At the DD-PBE0 on HSE06 geometries level, C substituting for B neighboring a N-on-B antisite (C_B–N_B) in hexagonal BN (at the measured lattice, charge 0, spin 1/2, about C1 symmetry, nucleus: B with 3 N at 1.45 to 1.47 Å, 2.49 Å from the atom with the most spin) shows an isotropic component of the boron-11 hyperfine interaction of 12.2 MHz, an A_dip(¹¹B) (A∥ = A_iso + 2A_dip) of 2.30 MHz, an e²qQ/h for ¹¹B of 3.49 MHz and a spin density integrated over the atom's Voronoi cell of 0.031 electrons.